DFT results

With r²SCAN+rVV10, we obtain for TlSbO3 [R-3] a hole effective mass (harmonic mean over directions) of 0.819 m₀.

With DFT-PBEsol, we obtain for KMgNiO6I [P312] (under biaxial strain of +3.6% in the (0001) plane) (remark: doubtful) a hole effective mass (harmonic mean over directions) of 8.153 m₀.

Calculations on HfWO5 [Pm] (+3.6% shear deformation between [010] and [001]) with DFT (r2SCAN) yield a hole effective mass (harmonic mean over directions) of 2.215 m₀, an E_strain of 2.271 meV per atom and a shear stress of 1.740 GPa.

With DFT (LDA), we obtain for Y2CdSe4 [P3m1] (remark: doubtful: the gap is so narrow that the bands may be inverted) a hole effective mass (harmonic mean over directions) of 1.339 m₀.

With DFT (r2SCAN), we obtain for InAlPSb [P-4m2] a hole effective mass (harmonic mean over directions) of 0.169 m₀.

Calculations on InScO3 [P2/m] with DFT-PBE yield a hole effective mass (harmonic mean over directions) of 0.630 m₀.

With GLLB-SC, we obtain for In5AlSb6 [P-4m2] (at 6 gigapascals) a hole effective mass (harmonic mean over directions) of 0.110 m₀.

With DFT (r2SCAN), we obtain for Ba3Zr2SnO9 [Cmmm] (at 10 gigapascals) (remark: doubtful) a hole effective mass (harmonic mean over directions) of 1.181 m₀.

With DFT-PBEsol, we obtain for SnGe2SiO8 [P3] a hole effective mass (harmonic mean over directions) of 2.606 m₀.

With r²SCAN+D4, we obtain for GaB7N8 [Imm2] a hole effective mass (harmonic mean over directions) of 0.782 m₀.

Calculations on Ta2NbVO10 [Pm] (under biaxial strain of -1% in the (100) plane) with DFT (r2SCAN) (remark: doubtful) yield a hole effective mass (harmonic mean over directions) of 2.415 m₀.

With DFT-PBE, we obtain for YAlO3 (yttrium orthoaluminate) [R3m] (remark: doubtful) a hole effective mass (harmonic mean over directions) of 1.720 m₀.

With DFT-PBEsol, we obtain for Sr2PbTiO6 [P4/mmm] a hole effective mass (harmonic mean over directions) of 1.206 m₀, a Voigt–Reuss–Hill shear modulus of 82.20 GPa, a VRH-averaged elastic modulus E of 208.9 GPa, an elastic tensor component C11 of 263.0 GPa and an elastic tensor component C12 of 114.8 GPa.

Calculations on ScNbO4 [I-4m2] with DFT-PBEsol yield a hole effective mass (harmonic mean over directions) of 2.318 m₀.

With WC, we obtain for ZnBeSeTe [P3m1] a hole effective mass (harmonic mean over directions) of 0.312 m₀.

Calculations on ordered ZnS0.75Se0.25 [P3m1] (-1% axial strain in the [0001] direction) with DFT-PBE yield a hole effective mass (harmonic mean over directions) of 0.389 m₀.

Calculations on SnGe2N4 [Imma] with DFT-PBE yield a hole effective mass (harmonic mean over directions) of 0.726 m₀.

Calculations on Hf2SnSiO8 [I-4m2] with DFT-PBE (remark: doubtful) yield a hole effective mass (harmonic mean over directions) of 3.851 m₀.

With SCAN, we obtain for W3MoSe8 [Pmm2] (+1.6% uniaxial strain along [100]) a hole effective mass (harmonic mean over directions) of 0.872 m₀.

With DFT (r2SCAN), we obtain for Sc2HfO5 [Cmc2_1] (remark: doubtful) a hole effective mass (harmonic mean over directions) of 1.248 m₀.

Calculations on WMoS4 [R3m] with PBE+D3(BJ) yield a hole effective mass (harmonic mean over directions) of 0.660 m₀.

With r²SCAN+rVV10, we obtain for BaK2S2 [P-3m1] (-0.5% uniaxial strain along [11-20]) (remark: doubtful) a hole effective mass (harmonic mean over directions) of 2.575 m₀.

With WC, we obtain for TlSe-type KInS2 [I4/mcm] a hole effective mass (harmonic mean over directions) of 0.971 m₀.

Calculations on Sc2InAlN4 [Cmmm] (+2% [100] uniaxial strain, lateral dimensions fixed) with DFT-PBE yield a hole effective mass (harmonic mean over directions) of 0.273 m₀, an E_strain of 5.046 meV per atom and a uniaxial tensile stress (negative in compression) of 7.322 GPa.

With DFT-PBEsol, we obtain for ScGe2NbO8 [I-4] (+1% axial strain in the [001] direction) (remark: doubtful) a hole effective mass (harmonic mean over directions) of 1.473 m₀.

With DFT-PBE, we obtain for ordered Hf0.5Ti0.5O2 [P2_1] (remark: doubtful) a hole effective mass (harmonic mean over directions) of 3.027 m₀.

With LAK, we obtain for Hf2Zr3S7Se3 [P3m1] (under biaxial strain of +3% in the (0001) plane) a hole effective mass (harmonic mean over directions) of 0.917 m₀.

With PBE+D3, we obtain for RbAsF6 (rubidium hexafluoroarsenate) [R-3] (-0.8% axial strain in the [0001] direction) (remark: doubtful: this method may have relaxed the cell to another structure than the given one) a hole effective mass (harmonic mean over directions) of 4.149 m₀, an E_strain of 0.109 meV per atom and a uniaxial tensile stress (negative in compression) of -0.285 GPa.

Calculations on TaNbO5 [P2/m] (under biaxial strain of +1.5% in the (001) plane) with DFT-PBEsol yield a hole effective mass (harmonic mean over directions) of 2.043 m₀, an E_strain of 7.187 meV per atom and a half-trace of the in-plane stress tensor (compression negative) of 5.856 GPa.

With DFT-PBE, we obtain for Li2TaNbO6 [R-3] (+0.8% axial strain in the [1-100] direction) (remark: doubtful) a hole effective mass (harmonic mean over directions) of 1.880 m₀.

Calculations on La2O3 (lanthanum oxide) [Pbcn] with DFT-PBE (remark: doubtful) yield a hole effective mass (harmonic mean over directions) of 1.868 m₀.

With GLLB-SC, we obtain for ordered Cd0.5Zn0.5Te [R3m] (under biaxial strain of +1% in the (0001) plane) a hole effective mass (harmonic mean over directions) of 0.204 m₀.